Calculated properties

[PBEsol + Boltzmann transport] CsCl-type RuSi(110) + 15.6 O/nm² (random deposition, annealed), average of 2 samples, 96 Å² surface supercell (remark: the same calculation in r2SCAN missed its lab check on pure metals; a wider cell would probably scatter more): diffuseness 1 - p of electron scattering (share of drift momentum lost, 0 if specular) = 0.651, added resistivity times thickness per surface of a thick film (averaged over current directions) = 20.20 μΩ cm nm, added resistivity times thickness per surface of a thick film (current along [001]) = 18.18 μΩ cm nm, added resistivity times thickness per surface of a thick film (current along [1-10]) = 22.21 μΩ cm nm
[B2GP-PLYP-D3(BJ)//ωB97X-D3(BJ)] gas-phase dissociative ionization e⁻ + Zr(iPr)(OMe)3 → Zr(iPr)(OMe)2 + OCH3⁺ (rearranged) + 2 e⁻ (remark: not checked against measurements): thermochemical threshold energy at 0 K = 12.34 eV
[optB86b-vdW on r2SCAN geometries] trigonal tungsten hemicarbide (W₂C) in P3̄1m, #162, Co_W (remark: not checked against measurements): solution energy (against bulk Co and bulk W) = 0.71 eV
[r2SCAN meta-GGA] β-gallium sesquioxide in C2/m, #12, (Hf_Ga–N_O) defect complex, charge 0, at a 4-fold site of O and a 6-fold site of Ga, C1 symmetry, local vibrational mode: the only one, mainly a stretch of Ga-N (remark: may lie within the host's longitudinal optical band): share of the mode's kinetic energy (on the defect's N) = 0.69, share of the mode's kinetic energy (on a nearby O) = 0.10, share of the mode's kinetic energy (on a Ga 1.85 Å from the defect's N) = 0.03
[r2SCAN+rVV10 with HSE06 band edges] cristobalite-like germanium(IV) selenide in I4̄2d, #122, Si_Ge, dopant-favourable growth limit, (Δμ_Si, Δμ_Ge) = (-1.5, -0.9) eV with respect to the elements (remark: not checked against measurements): formation energy with Fermi level at valence band top (charge 0) = -0.01 eV, formation energy with Fermi level in mid gap = -0.01 eV
[r2SCAN+rVV10] lanthanum-doped Hf₀.₅Zr₀.₅O₂ in the polar Pca2_1 phase, La on 6.25% of cation sites with compensating V_O on 1.56% of O sites, (111) thin film under -3% biaxial strain, one quasirandom Hf₁₅Zr₁₅La₂O₆₃ supercell (remark: not checked against measurements): lattice constant a = 5.213 Å, lattice constant b = 5.027 Å, lattice constant c = 5.085 Å
[rev-vdW-DF2] Co(iPr-amd) adsorbed on Co/Si-terminated CoSi(100), iPr-amd: N,N'-diisopropylacetamidinate: shortest bond from adsorbate Co to surface Si = 2.17 Å, shortest bond from adsorbate Co to surface Co = 2.51 Å, shortest bond from adsorbate N to surface Co = 1.98 Å, shortest bond from adsorbate N to surface Si = 1.87 Å, longest C-C bond length within the adsorbate = 1.53 Å, Co-N bond length within the adsorbate = 2.08 Å
[r2SCAN with semicore states] InGaZnO₄ (amorphous, quench rate = 3 K/ps), Zn atom (bonded to 4 O at 1.92 to 2.06 Å), quenched structure 2, no defects (remark: such values missed their lab check; a learned potential made the glass): quadrupole coupling C_Q of ⁶⁷Zn = -20.6 MHz
[r2SCAN meta-GGA] wurtzite AlN in P63mc, Y on Al's site next to interstitial H, in its lowest form at each charge (remark: not checked against measurements): lowest principal value of the elastic dipole (positive if it expands the crystal) (charge -1, Fermi level at the valence band top) = 14.0 eV, middle principal value of the elastic dipole (positive if it expands the crystal) (charge -1, Fermi level at the valence band top) = 22.4 eV, highest principal value of the elastic dipole (positive if it expands the crystal) (charge -1, Fermi level at the valence band top) = 29.0 eV
[a collision-limit estimate on CCSD(T)//PBE0-D3(BJ)] the gas-phase reaction WCl5(NHMe) → WCl5 + NHMe (remark: not checked against measurements; spin-orbit coupling is treated only roughly): log10 of an upper bound on the high-pressure rate constant in s⁻¹ (200 °C) = -6.3, log10 of an upper bound on the high-pressure rate constant in s⁻¹ (300 °C) = -2.0, log10 of an upper bound on the high-pressure rate constant in s⁻¹ (400 °C) = 1.0
[r2SCAN+rVV10] OH-covered Cu₂O(100) (5.6 bridging OH per nm²), a model for native Cu oxide, reaction Mo(cht)(CO)3 → C10H7MoO3* + H* (by C-H scission; Mo(cht)(CO)3 = tricarbonyl(cycloheptatriene)molybdenum), 1.43 nm² surface unit cell: H-O distance at the transition state (a bond that the reaction forms) = 1.33 Å, C-Cu distance at the transition state (a bond that the reaction forms) = 1.97 Å, C-H distance at the transition state (a bond that the reaction breaks) = 1.34 Å, lower bound on the transition state's imaginary frequency = 945 cm-1
[DD-PBE0 on HSE06 geometries] beta-trisilicon tetranitride in P6₃/m, #176, (C_Si–V_Si) defect complex, charge 0, spin 1, about C1 symmetry, nucleus: Si with 4 N at 1.70 to 1.80 Å, 1.7 Å from the atom with the most spin (remark: the ground state is unsure): net spin on the atom (in its Voronoi cell) = 0.003 electrons
[scalar-relativistic MP2] pair of neutral Te and Ba atoms in vacuum, pair energy minus the sum of the isolated-atom energies, lowest state found (remark: not checked against measurements): interaction energy (0.4 Å apart) = 7203.5 eV, interaction energy (0.45 Å apart) = 5163.5 eV, interaction energy (0.5 Å apart) = 3790.5 eV, interaction energy (0.6 Å apart) = 2091.2 eV, interaction energy (0.7 Å apart) = 1260.9 eV, interaction energy (0.8 Å apart) = 806.3 eV
[RPBE] Cl adatom on Ru(0001) (remark: the same calculation in r2SCAN+rVV10 missed its lab check on barriers): hopping diffusion barrier in the easiest direction = 0.167 eV
[a collision-limit estimate on r2SCAN-D4//PBE0-D3(BJ)] gas-phase reaction WCl3(OiPr)3 → WCl3(OiPr)2 + OiPr (remark: not checked against measurements): log10 of an upper bound on the high-pressure rate constant in s⁻¹ (200 °C) = -13.5, log10 of an upper bound on the high-pressure rate constant in s⁻¹ (300 °C) = -7.5, log10 of an upper bound on the high-pressure rate constant in s⁻¹ (400 °C) = -3.3
[transition-state theory on rev-vdW-DF2//r2SCAN+rVV10 (no better than guessing on published processes)] uncovered Ru(0001) compared with a SiOCH surrogate, methylated amorphous SiO₂ carrying 2.8 Si-bound CH₃ and 1.4 OH per nm², initial uptake of (1,3-cyclohexadiene)(p-cymene)ruthenium with no inhibitor, P_prec = 10 Pa (remark: this method missed its lab check on sticking probabilities; first steps on ideal surfaces, not a film's selectivity; one patch of a glass that a learned potential made; the limits are for a further step that takes 1 s or no time; the slab may have a lower form; this approach missed its lab check on selectivity; uptake on Ru(0001) may be too high; uptake on SiOCH may be too low): lower limit of log10 of the uptake rate on Ru(0001) over that on SiOCH (150 °C) = 9.8, lower limit of log10 of the uptake rate on Ru(0001) over that on SiOCH (250 °C) = 9.3, lower limit of log10 of the uptake rate on Ru(0001) over that on SiOCH (350 °C) = 9.0, upper limit of log10 of the uptake rate on Ru(0001) over that on SiOCH (150 °C) = 16.1, upper limit of log10 of the uptake rate on Ru(0001) over that on SiOCH (250 °C) = 16.9, upper limit of log10 of the uptake rate on Ru(0001) over that on SiOCH (350 °C) = 17.4